Computed values

Calculations on an ordered monolayer of the carboxylic acid C12H22O2 (R-COOH → RCOO* + ½ H2, R = undec-10-enyl) on clean rhodium (111) surface with r2SCAN+rVV10 on rev-vdW-DF2 geometries (remark: not checked against measurements; a small difference, which magnifies errors) yield a ΔE per added molecule (4.02 → 4.60 molecules/nm², ΔE < 0 favorable) of -2.2 eV and a ΔE per added molecule (4.60 → 5.36 molecules/nm², ΔE < 0 favorable) of -1.1 eV.
Calculations on an ordered monolayer of the carboxylic acid C3H6O2 (R-COOH → RCOO* + H*, R = ethyl, H* on a surface anion) on clean GaN(10-10) with BEEF-vdW on rev-vdW-DF2 geometries (remark: not checked against measurements; a small difference, which magnifies errors) yield a ΔE per added molecule (2.43 → 3.04 molecules/nm², ΔE < 0 favorable) of -3.3 eV and a ΔE per added molecule (3.04 → 4.06 molecules/nm², ΔE < 0 favorable) of -2.3 eV.
Calculations on an ordered monolayer of the thiol C12H26S (R-SH → RS* + ½ H2, R = dodecyl) on bare NiAl(110) with BEEF-vdW on rev-vdW-DF2 geometries (remark: not checked against measurements; a small difference, which magnifies errors) yield a ΔE per added molecule (3.46 → 4.33 molecules/nm², ΔE < 0 favorable) of -1.1 eV.
With rev-vdW-DF2, we obtain for an ordered monolayer of the sulfonic acid C10H5F17O3S (R-SO3H → RSO3* + ½ H2, R = 1H,1H,2H,2H-perfluorodecyl) on bare Cu(100) (remark: not checked against measurements; a small difference, which magnifies errors) a ΔE per added molecule (2.25 → 2.63 molecules/nm², ΔE < 0 favorable) of -3.3 eV and a ΔE per added molecule (2.63 → 3.16 molecules/nm², ΔE < 0 favorable) of -1.7 eV.
Calculations on an ordered monolayer of C6H6O (R-OH → RO* + ½ H2, R = phenyl) on clean tantalum (110) surface with r2SCAN+rVV10 on rev-vdW-DF2 geometries (remark: not checked against measurements; a small difference, which magnifies errors; at one density or more, a ring has leant over, and binds through its carbons) yield a ΔE per added molecule (3.72 → 4.35 molecules/nm², ΔE < 0 favorable) of -2.3 eV and a ΔE per added molecule (4.35 → 5.21 molecules/nm², ΔE < 0 favorable) of 0.3 eV.
With BEEF-vdW on rev-vdW-DF2 geometries, we obtain for an ordered monolayer of the amine C10H6F17N (R-NH2 → RNH2*, R = 1H,1H,2H,2H-perfluorodecyl) on rutile SnO2, clean (110) surface (remark: not checked against measurements; sensitive to the slab's thickness; a small difference, which magnifies errors) a ΔE per added molecule (1.86 → 2.33 molecules/nm², ΔE < 0 favorable) of -2.5 eV and a ΔE per added molecule (2.33 → 3.11 molecules/nm², ΔE < 0 favorable) of -1.7 eV.
Calculations on an ordered monolayer of the thiol C12H26S (R-SH → RS* + ½ H2, R = dodecyl) on bare CoSi2(111), ending in a Si-Co-Si trilayer with r2SCAN+rVV10 on rev-vdW-DF2 geometries (remark: not checked against measurements; a small difference, which magnifies errors) yield a ΔE per added molecule (3.28 → 4.10 molecules/nm², ΔE < 0 favorable) of -2.5 eV and a ΔE per added molecule (4.10 → 5.47 molecules/nm², ΔE < 0 favorable) of 1.2 eV.
With optB88-vdW on rev-vdW-DF2 geometries, we obtain for an ordered monolayer of the phosphonic acid C8H19O3P (R-PO(OH)2 → RPO3H* + ½ H2, R = octyl) on bare Re(0001) (remark: not checked against measurements; a small difference, which magnifies errors) a ΔE per added molecule (3.81 → 4.36 molecules/nm², ΔE < 0 favorable) of -3.5 eV and a ΔE per added molecule (4.36 → 5.08 molecules/nm², ΔE < 0 favorable) of -3.4 eV.
Calculations on an ordered monolayer of the phosphonic acid C11H26NO3P (R-PO(OH)2 → RPO3H* + ½ H2, R = 11-aminoundecyl) on clean iridium (111) surface with BEEF-vdW on rev-vdW-DF2 geometries (remark: not checked against measurements; a thicker slab probably binds a little more strongly; a small difference, which magnifies errors) yield a ΔE per added molecule (3.93 → 4.49 molecules/nm², ΔE < 0 favorable) of -1.5 eV and a ΔE per added molecule (4.49 → 5.24 molecules/nm², ΔE < 0 favorable) of 1.4 eV.
Calculations on an ordered monolayer of the thiol C8H18S (R-SH → RS* + H*, R = octyl, H* on a surface anion) on clean α-Al2O3(1-102) surface with BEEF-vdW on rev-vdW-DF2 geometries (remark: not checked against measurements; a small difference, which magnifies errors) yield a ΔE per added molecule (2.74 → 4.11 molecules/nm², ΔE < 0 favorable) of -1.5 eV.
With r2SCAN+rVV10 on rev-vdW-DF2 geometries, we obtain for an ordered monolayer of the alcohol C10H5F17O (R-OH → RO* + H*, R = 1H,1H,2H,2H-perfluorodecyl, H* on a surface anion) on bare AlN(10-10) (remark: not checked against measurements; a small difference, which magnifies errors) a ΔE per added molecule (2.16 → 2.59 molecules/nm², ΔE < 0 favorable) of -3.8 eV and a ΔE per added molecule (2.59 → 3.24 molecules/nm², ΔE < 0 favorable) of -3.6 eV.
Calculations on an ordered monolayer of the carboxylic acid C7H6O2 (R-COOH → RCOO* + H*, R = phenyl, H* on a surface anion) on rutile GeO2, clean (110) surface with BEEF-vdW on rev-vdW-DF2 geometries (remark: not checked against measurements; sensitive to the slab's thickness; a small difference, which magnifies errors) yield a ΔE per added molecule (2.80 → 3.74 molecules/nm², ΔE < 0 favorable) of -1.3 eV and a ΔE per added molecule (3.74 → 4.20 molecules/nm², ΔE < 0 favorable) of -0.3 eV.